Simulation summary

We ran r²SCAN on an H atom (neighbours Zn at 1.59 Å (which has 3 O), In at 1.83 Å (5 O); nearest O at 2.53 and 2.58 Å) at interstitial H (charge -1; as H on metal; nearest metals Zn at 1.6 Å, In at 1.8 Å, Zn at 3.0 Å, Ga at 3.2 Å and In at 3.3 Å) in amorphous InGaZnO₄ cooled from the melt at 270 K/ps (remark: such values missed their lab check, which had only other elements; a learned potential made the glass; usually not the lowest form at this charge; includes a lasting rearrangement of the glass) and found that its ²H C_Q is 0.092 MHz and its asymmetry parameter of the nuclear quadrupole interaction is 0.14.